compound  space group  system  theory  remark  result  experiment
Mg2Zn3SSe4  Imm2  (010) surface, 8.1 Å film  HSE06  -  calculated smallest direct gap 3.141 eV  -
Ga1 In5 P6  C2  (100) slab, 6.2 Å thick  r2SCAN  -  surface energy 0.8 J/m²  -
SrBi2O6  P-31m  S substituting for O, 1 in 18  DD-r²SCANH  -  calculated widest gap near the Fermi level 2.743 eV; calculated gap between filled and empty levels 2.743 eV  undoped SrBi2O6 (PbSb2O6 type, P-31m): band gap 1.93 eV
La2 Mg1 Pt3 Zn4  C222  silver dopant on a zinc site (AgZn) (site 1 of 3), 1/12 substitution  r²SCAN+SOC  doubtful: it includes the strain energy of another functional's geometry  substitution energy 0.6 eV  -